{"formula": "Ge5Si7", "sg": "Pmm2", "xc": "r2SCAN", "remark": "doubtful", "low-frequency dielectric constant": 12.9}
{"formula": "PbSbO2Cl", "sg": "Cmcm", "xc": "PBEsol", "low-frequency dielectric constant": 26.4}
{"formula": "Be8O7Se", "sg": "No. 156", "xc": "PBEsol", "low-frequency dielectric constant": 9.2}
{"formula": "Ba3F8Ra", "sg": "No. 221", "xc": "r²SCAN+D3(BJ)", "low-frequency dielectric constant": 7.6}
{"formula": "Se3Sr", "sg": "No. 113", "xc": "PBEsol", "remark": "doubtful", "low-frequency dielectric constant": 20.9}
{"formula": "MgHgSi2P4", "sg": "I-4", "xc": "PBEsol", "low-frequency dielectric constant": 13.9}
{"formula": "BeCs4P2", "sg": "No. 166", "xc": "PBEsol", "low-frequency dielectric constant": 9.6}
{"formula": "SrSO2", "sg": "Aea2", "xc": "PBEsol", "low-frequency dielectric constant": 9.5}
{"formula": "Al4MgO8Zn", "sg": "No. 38", "xc": "PBEsol", "low-frequency dielectric constant": 14.9}
{"formula": "ordered SrTe2.5Se0.5", "sg": "No. 35", "xc": "PBEsol", "remark": "doubtful", "low-frequency dielectric constant": 35.3}
{"formula": "Ca4CdN4Zn", "sg": "No. 65", "xc": "PBEsol", "remark": "doubtful", "low-frequency dielectric constant": 16.3}
{"formula": "BaO6Ta2", "sg": "No. 162", "xc": "PBEsol", "low-frequency dielectric constant": 16.4, "observed": "BaO6Ta2 (phase not stated): static permittivity = 22 (film)"}
{"formula": "O3SiZn", "sg": "No. 160", "xc": "PBEsol", "low-frequency dielectric constant": 12.7}
{"formula": "BaGe2N4Sr", "sg": "No. 82", "xc": "PBEsol", "low-frequency dielectric constant": 17.1}
{"formula": "Li4Si2Se5S", "sg": "Cm", "xc": "PBEsol", "low-frequency dielectric constant": 7.7}
{"formula": "CsK5H4F2", "sg": "C2/m", "xc": "PBEsol", "low-frequency dielectric constant": 8.4}